{"compound": "amorphous HfO2 with 6.7 OH per 100 Å² of surface", "system": "reaction O-H* + Y(MeCp)3 → O-Y(MeCp)2* + MeCpH (Y(MeCp)3 = tris(methylcyclopentadienyl)yttrium) at a full inhibitor layer of (dimethylamino)trimethylsilane (bound by SiMe3(NMe2) + H* → SiC3H9* + C2H7N; 2.5 per nm²), surface cell area 1.19 nm²", "method": "optB88-vdW//r2SCAN+rVV10", "remark": "not checked against measurements; a surface atom is drawn up, over an unknown barrier; an unconfirmed saddle; one patch of a glass that a learned potential made", "transition-state level, with the zero of energy at the separated reactants [eV]": 1.18, "activation energy from the adsorbed state [eV]": 2.39, "ETS(inhibited) − ETS(uninhibited), each at its best site [eV]": 2.32}